Computed values

Cs2BiSb (cesium bismuth antimonide) (P2_1/c, #14); r²SCAN+rVV10; mass density 5.20 g/cm3; energy above the convex hull of competing phases 2 meV per atom; cohesive energy 2.30 eV atom⁻¹
Hf5Tc3O (hafnium technetium oxide) (P4/mmm, #123); DFT-PBEsol; mass density 13.68 g/cm3; energy above the convex hull of competing phases 16 meV per atom; DOS(E_F) 0.77 per eV per atom
SnW2O8 (tin tungsten oxide) (C2/c, #15); r²SCAN+U; mass density 7.34 g/cm3; energy above the convex hull of competing phases 45 meV per atom
W4P3Te2 (R3m); r²SCAN+D4; mass density 11.22 g/cm3; energy above the convex hull of competing phases 61 meV per atom; DOS(E_F) 0.32 per eV per atom
TbYSe2 (terbium yttrium selenide) (R-3m, #166); DFT-r2SCAN; mass density 7.04 g/cm3; energy above the convex hull of competing phases 2 meV per atom; DOS(E_F) 0.47 per eV per atom
V2C (vanadium carbide) (P4_2/mnm, #136); DFT-r2SCAN; mass density 5.72 g/cm3; energy above the convex hull of competing phases 63 meV per atom; cohesive energy 6.16 eV atom⁻¹; DOS(E_F) 0.64 per eV per atom; vs lab value: V2C (hexagonal close-packed, P63/mmc): density 5.665 g/cm³
Ti2NbGaH (titanium niobium gallium hydride) (P4/mmm, #123); DFT-r2SCAN; mass density 6.39 g/cm3; cohesive energy 4.60 eV atom⁻¹; DOS(E_F) 0.815 per eV per atom
FrLuO2 (francium lutetium oxide) (Pbca, #61); r²SCAN+rVV10; mass density 7.87 g/cm3; energy above the convex hull of competing phases 20 meV per atom
Li2NiIn2O5 (lithium nickel indium oxide) (C2/c, #15); DFT-r2SCAN; mass density 6.14 g/cm3; energy above the convex hull of competing phases 20 meV per atom; cohesive energy 4.45 eV atom⁻¹
ZnAl4As4S (R3m); DFT-r2SCAN; mass density 3.76 g/cm3; energy above the convex hull of competing phases 6 meV per atom; cohesive energy 3.72 eV atom⁻¹
Cu5Te4 (P4mm); DFT-r2SCAN; mass density 7.18 g/cm3; energy above the convex hull of competing phases 16 meV per atom; cohesive energy 3.24 eV atom⁻¹; DOS(E_F) 0.46 per eV per atom
intermetallic RhIr2 (Pnma, #62); DFT-HSE06; mass density 19.54 g/cm3; energy above the convex hull of competing phases 8 meV per atom
NaSi2 (sodium silicide) (P4_132, #213); DFT-r2SCAN; mass density 2.03 g/cm3; cohesive energy 3.37 eV atom⁻¹; DOS(E_F) 0.028 per eV per atom; vs lab value: NaSi2 (tetragonal): density 1.32 g/cm³
TlAuGeTe3 (I422, #97); DFT-r2SCAN; mass density 7.11 g/cm3; energy above the convex hull of competing phases 6 meV per atom; cohesive energy 2.87 eV atom⁻¹
ScZr3Be2B6 (scandium zirconium beryllium boride) (P6/mmm, #191); DFT-r2SCAN; mass density 5.08 g/cm3; energy above the convex hull of competing phases 40 meV per atom; cohesive energy 6.29 eV atom⁻¹; DOS(E_F) 0.27 per eV per atom
Si3As4 (P21/m); DFT-r2SCAN; mass density 2.68 g/cm3; energy above the convex hull of competing phases 45 meV per atom; cohesive energy 3.72 eV atom⁻¹
intermetallic Ta6Mo2FeBe3 (P-3m1, #164); DFT-r2SCAN; mass density 12.51 g/cm3; energy above the convex hull of competing phases 239 meV per atom; cohesive energy 6.22 eV atom⁻¹; DOS(E_F) 0.17 per eV per atom
Hf2BeSi (Amm2); DFT-r2SCAN; mass density 10.06 g/cm3; energy above the convex hull of competing phases 6 meV per atom; cohesive energy 5.94 eV atom⁻¹; DOS(E_F) 0.48 per eV per atom
LaPtTaO6 (lanthanum platinum tantalum oxide) (P312, #149); DFT-r2SCAN; mass density 8.09 g/cm3; energy above the convex hull of competing phases 57 meV per atom; cohesive energy 6.34 eV atom⁻¹
CeMg2Si2-type BaPd2As2; DFT-r2SCAN; mass density 7.44 g/cm3; energy above the convex hull of competing phases -11 meV per atom; cohesive energy 4.04 eV atom⁻¹; DOS(E_F) 0.27 per eV per atom
K3La2AsS2 (R-3m, #166); r²SCAN+rVV10; mass density 2.88 g/cm3; energy above the convex hull of competing phases 24 meV per atom; cohesive energy 4.10 eV atom⁻¹; DOS(E_F) 0.36 per eV per atom
Hf12Ti8Be2Ga5Sb9 (P-62m, #189); DFT-PBEsol; mass density 10.13 g/cm3; energy above the convex hull of competing phases -6 meV per atom; DOS(E_F) 0.52 per eV per atom
Rb2BaFeCrO8 (R3m); r²SCAN+U; mass density 4.21 g/cm3; energy above the convex hull of competing phases 48 meV per atom
Zr2CdC (zirconium cadmium carbide) (R-3m, #166); DFT-PBEsol; mass density 7.21 g/cm3; energy above the convex hull of competing phases -38 meV per atom; DOS(E_F) 0.42 per eV per atom